First-principles data

Task: estimate the SevenNet-l3i5 (machine-learned potential) result for CuFe2Nb3 in No. 123 (remark: doubtful: it relaxed to a cell whose proportions differ from the given one's by over 8%).
Answer: formation energy per atom -0.01 eV atom⁻¹